Computed values

compound, case, theory, remark, net Pt atom uptake per ALD cycle at 100 °C [atoms/nm²], net Si atom uptake per ALD cycle at 100 °C [atoms/nm²]
"thermal ALD of PtSi on Si-terminated PtSi(011) (axes b < a < c) from Pt(CH3)2(cod), then SiHCl3, then H2", "doses: 10 Pa for 2 s then 100 Pa for 10 s then 100 Pa for 10 s, with 5 s purges, cod: 1,5-cyclooctadiene", a mean-field microkinetic model on r2SCAN+rVV10//rev-vdW-DF2 (worse than guessing on published processes), "this model missed its lab check; growth from the precursor alone may be false; the model has no sink for the precursor's carbon, so any that stays limits growth; some by-products' volatility is assumed; no growth of PtSi, with solid SiC favoured; that may be false, as this functional puts deposition too far uphill; not yet steady", 0.0052, 0.0052